MoF<sub>6</sub>* + B* → MoF<sub>5</sub>* + BF* step on the (111) surface of Mo / r2SCAN+rVV10//rev-vdW-DF2 (remark: this method puts whole depositions too far uphill) / surface reaction energy ΔE, each adsorbate in its own cell: -2.25 eV
MoO(NH<sub>2</sub>)Cl<sub>4</sub>_ads → MoOCl<sub>4</sub>_ads + NH<sub>2</sub>_ads on Mo<sub>2</sub>N(001) (β phase, Mo/N surface termination) / RPBE//rev-vdW-DF2 (remark: this method puts whole depositions too far uphill) / surface reaction energy ΔE, each adsorbate in its own cell: -2.26 eV
amorphous Si<sub>3</sub>N<sub>4</sub> with 4.3 NH<sub>2</sub> and 4.3 NH per 100 Å² of surface, reaction NH2* + butanal → N=C4H8* + H2O, 1.16 nm² periodic slab model / rev-vdW-DF2//r2SCAN+rVV10 (remark: not checked against measurements; its edge-sharing tetrahedra may be unusually reactive; one patch of a glass that a learned potential made; the slab has a lower form) / reaction energy from the separated reactants to the adsorbed products: -0.47 eV / overall energy change of reaction from isolated reactants to isolated products: 0.08 eV / gaseous product desorption energy: 0.55 eV
the reaction CH3C(CH3)(O)N* → CH3C(CH3)O* + N* on Cu(111) / RPBE//rev-vdW-DF2 (remark: not checked against measurements) / surface reaction energy ΔE, each adsorbate in its own cell: 0.27 eV
splitting of adsorbed SiHN(C(CH<sub>3</sub>)(NCH<sub>3</sub>))(CH<sub>3</sub>) into surface-bound SiH and N,N'-dimethylacetamidinate fragments on the (111) face of nickel, Me-amd: N,N'-dimethylacetamidinate / rev-vdW-DF2 (remark: not checked against measurements) / surface reaction energy ΔE, each adsorbate in its own cell: -0.04 eV
the reaction CH2C(CH2)NC* → CH2CCH2* + CN* on Ni-terminated δ-Ni2Si(100) (axes b < a < c) / RPBE//rev-vdW-DF2 (remark: not checked against measurements) / surface reaction energy ΔE, each adsorbate in its own cell: 0.05 eV
reaction CH3OH* → CH3* + OH* on Ru(0001) precovered with 1.3 (EtCp) per nm², periodic surface cell of 1.59 square nanometres / r2SCAN+rVV10//rev-vdW-DF2 (remark: not checked against measurements) / surface reaction energy ΔE, each adsorbate in its own cell: -1.01 eV
W (110), bare, reaction [C2H5S]* + HfCl4 → Cl* + [C2H5S]HfCl3* at a full inhibitor layer of ethanethiol (bound by EtSH → C2H5S* + ½ H2; 6.1 per nm²), less one molecule per cell,, 1.48 nm² periodic slab model / rev-vdW-DF2//r2SCAN+rVV10 (remark: not checked against measurements; the separated products may be too high) / overall energy change of reaction from isolated reactants to isolated products: 0.75 eV
dissociation of adsorbed AlHCl<sub>2</sub> into adsorbed AlHCl and Cl on Ir(111) / RPBE//rev-vdW-DF2 (remark: this method puts whole depositions too far uphill; a bond is so stretched that an adsorbate may be little more than its pieces) / surface reaction energy ΔE, each adsorbate in its own cell: 0.18 eV
reaction CHC* → CH* + C* on Si-terminated TiSi(210) (axes b < c < a) / rev-vdW-DF2 (remark: not checked against measurements; the surface itself rearranges) / surface reaction energy ΔE, each adsorbate in its own cell: 0.58 eV
reaction WO<sub>2</sub>Cl<sub>2</sub>* + H* → WO<sub>2</sub>Cl* + HCl* on Si-terminated tetragonal WSi<sub>2</sub>(112) / RPBE//rev-vdW-DF2 (remark: this method puts whole depositions too far uphill) / surface reaction energy ΔE, each adsorbate in its own cell: 0.75 eV
the reaction Ta(NH)Cl2* → Ta(HCl)NCl* on N-terminated ε-TaN(10-11) / RPBE//rev-vdW-DF2 (remark: this method puts whole depositions too far uphill) / surface reaction energy ΔE, each adsorbate in its own cell: 2.38 eV
step Nb(CH<sub>3</sub>)<sub>3</sub>Cl<sub>2</sub>* + H* → Nb(CH<sub>3</sub>)<sub>3</sub>Cl* + HCl* on NbSi<sub>2</sub>(10-12) with Si termination / rev-vdW-DF2 (remark: this method puts whole depositions too far uphill) / surface reaction energy ΔE, each adsorbate in its own cell: 1.06 eV
the reaction TaCl4* → TaCl3* + Cl* on Al-terminated Al3Ta(110) / optB88-vdW//rev-vdW-DF2 (remark: this method puts whole depositions too far uphill; the program warned about an electronic state) / surface reaction energy ΔE, each adsorbate in its own cell: 0.09 eV
hydroxylated beta-Ga<sub>2</sub>O<sub>3</sub> (010) surface with 5.8 terminal and 5.8 bridging OH groups per square nanometre, reaction O-H* + Zr(NMe2)4 → O-Zr(NMe2)3* + HNMe2 (first ligand exchange), 1.37 nm² simulation cell / r2SCAN+rVV10 (remark: not checked against measurements) / energy change from the separated reactants to the separated products, at the energetically preferred site found: -2.47 eV
amorphous Ta<sub>2</sub>O<sub>5</sub> with 4.7 OH/nm², reaction MoOCl4 → MoOCl3* + Cl* (with one of the surface's O pulled off it and onto the Mo), 1.27 nm² periodic slab model / HSE06-D3(BJ)//r2SCAN+rVV10 (remark: not checked against measurements; one patch of a glass that a learned potential made; other bonds change too; the slab has a lower form) / reaction energy from the separated reactants to the adsorbed products: -2.23 eV
CHNH_ads → CH_ads + NH_ads step on the Ru/Si-terminated surface of CsCl-type RuSi(110) / optB88-vdW//rev-vdW-DF2 (remark: not checked against measurements) / surface reaction energy ΔE, each adsorbate in its own cell: -0.11 eV
clean (100)-oriented TiN surface, reaction [CH3O]* + Hf(NMe2)4 → NMe2* + [CH3O]Hf(NMe2)3 (Hf(NMe2)4 = tetrakis(dimethylamido)hafnium) at a full inhibitor layer of trimethoxy(propyl)silane (bound by Si(nPr)(OMe)3 → SiC5H13O2* + CH3O*; 1.7 per nm²), 1.78 nm² periodic slab model / optB88-vdW//r2SCAN+rVV10 (remark: not checked against measurements; other bonds change too; the separated products may be too high) / overall energy change of reaction from isolated reactants to isolated products: 0.67 eV
*AlCl4 → *AlCl3 + *Cl on RuAl(100) (Al-terminated) / r2SCAN+rVV10//rev-vdW-DF2 (remark: this method puts whole depositions too far uphill) / surface reaction energy ΔE, each adsorbate in its own cell: 0.11 eV
bare Pt(111), reaction [C2H4O]H* + MoO2Cl2 → [C2H4O]MoO2Cl* + HCl at a full inhibitor layer of ethanol (bound by EtOH → C2H5O* + ½ H2; 4.2 per nm²), less one molecule per cell,, 1.67 nm² cell / rev-vdW-DF2//r2SCAN+rVV10 (remark: not checked against measurements) / reaction energy from the separated reactants to the adsorbed products: -0.14 eV / overall energy change of reaction from isolated reactants to isolated products: -0.10 eV
the reaction CHC(CH)N* → CHCCH* + N* on Si-terminated CoSi2(111) / r2SCAN+rVV10//rev-vdW-DF2 (remark: not checked against measurements; the surface itself rearranges) / surface reaction energy ΔE, each adsorbate in its own cell: 0.98 eV
amorphous SiO<sub>2</sub> with 4.1 OH/nm², reaction [C4H9O3P]H* + HfCl4 → [C4H9O3P]HfCl3* + HCl at a full inhibitor layer of butylphosphonic acid (bound by BuPO3H2 + OH* → PC4H10O3* + H2O; 3.4 per nm²), 1.45 nm² periodic slab model / r2SCAN+rVV10 (remark: not checked against measurements; a chelated product may be lower; one patch of a glass that a learned potential made; the slab has a lower form) / reaction energy from the separated reactants to the adsorbed products: -1.23 eV
amorphous SiC:H with a hydrogen content of 42 at.% (simulation cell Si<sub>40</sub>C<sub>44</sub>H<sub>60</sub>), reaction Si-C + H2O → Si-OH + H-C of one molecule with one Si-C bond, at one 1.92 Å Si–C bond selected for a low transition-state energy, attacked Si coordinated by 1 H and 3 C, leaving C by 4 Si at 82°, 110° and 130° to that bond / rev-vdW-DF2 on r2SCAN+rVV10 geometries (remark: the same calculation in r2SCAN+rVV10 missed its lab check on reaction energies; the glass is a bond-switching model) / overall reaction energy from the free gas molecule and guest-free glass to the product (negative if downhill): -0.87 eV
H-terminated Ge(100)-(2×1), one H per surface dimer atom, reaction Ge-H* + SiMe3(NMe2) → Ge-NMe2* + SiHMe3 (SiMe3(NMe2) = (dimethylamino)trimethylsilane), 1.28 nm² periodic slab model / ωB97M-V//r2SCAN+rVV10 (remark: not checked against measurements) / reaction energy from the separated reactants to the adsorbed products: 0.13 eV / overall energy change of reaction from isolated reactants to isolated products: 0.37 eV / gaseous product desorption energy: 0.25 eV
the reaction Co(tmeda)Cl2* + Al(CH3)2Cl* → Co(tmeda)Cl* + Al(CH3)2Cl2* on Al/Co-terminated CoAl(110), tmeda: tetramethylethylenediamine / RPBE//rev-vdW-DF2 (remark: this method puts whole depositions too far uphill; may include the slab's own magnetism; a bond is so stretched that an adsorbate may be little more than its pieces; a pose with a barely broken bond is lower) / surface reaction energy ΔE, each adsorbate in its own cell: -0.83 eV
the reaction CH2CCH* → CH2C* + CH* on Ni/Si-terminated NiSi(010) (axes b < a < c) / RPBE//rev-vdW-DF2 (remark: not checked against measurements) / surface reaction energy ΔE, each adsorbate in its own cell: 0.05 eV
the reaction Ti(N(CH3)2)(Cp)* → Ti(N(CH3)2)* + (Cp)* on Si/Ti-terminated C54-TiSi2(131) (axes a < b < c) / RPBE//rev-vdW-DF2 (remark: this method puts whole depositions too far uphill) / surface reaction energy ΔE, each adsorbate in its own cell: 0.93 eV
otherwise H-covered 4H-SiC(0001), reaction SiHCl3(g) → SiHCl2* + Cl* (dissociative adsorption) at two neighbouring top atoms (bare Si and bare Si), 0.98 nm² simulation cell / rev-vdW-DF2//r2SCAN+rVV10 (remark: not checked against measurements; its electronic state is in doubt) / product energy referenced to the separated reactants: -2.92 eV
reaction Ti(N(CH3)2)2Cl2* → Ti(N(CH3)2)2Cl* + Cl* on Al-terminated Al3Ti(110) / rev-vdW-DF2 (remark: this method puts whole depositions too far uphill) / surface reaction energy ΔE, each adsorbate in its own cell: 0.16 eV
(100)-(2×1) Si<sub>0.5</sub>Ge<sub>0.5</sub> with one F on each dimer atom, etch step (*Ge)SiF3 → *GeF + SiF2(g) (SiF2 leaving; once the site has reacted with 2 F2), 1.22 nm² cell, Si site starting with 1.56, 1.59 and 1.59 Å bonds to F and one 2.36 Å bond to Ge / HSE06-D3(BJ)//r2SCAN+rVV10 (remark: r2SCAN+rVV10 missed its lab check on desorption; one random arrangement of the alloy; other bonds change too) / energy change of reaction through to fully separated products: 3.36 eV
fluorinated wz-ZnO(10-10), 11.9 F nm⁻², ligand transfer F* + GaCl3 → Cl* + GaFCl2, which hands Cl to a top Zn atom (originally bonded to 4 F and 1 O), in-plane supercell area: 1.34 nm2 / rev-vdW-DF2//r2SCAN+rVV10 (remark: not checked against measurements; a surface atom is also pulled from its site; the surface is metastable, as it has a lower form) / ΔE from separated reactants to adsorbed products, prior to desorption: -1.00 eV
Co (0001), bare, reaction MoCp2H2 → C10H11Mo* + H* (by C-H scission; MoCp2H2 = bis(cyclopentadienyl)dihydridomolybdenum), 0.84 nm² periodic slab model / rev-vdW-DF2//r2SCAN+rVV10 (remark: not checked against measurements) / reaction energy from the separated reactants to the adsorbed products: -2.19 eV